{"compound": "ZrSiO4", "space_group": "I41/amd", "system": "interstitial H, charge -1, C2h symmetry", "method": "RPBE at r2SCAN's lattice", "⟨d(H–Si)⟩ over 2 Si neighbors of the defect H [Å]": 1.613}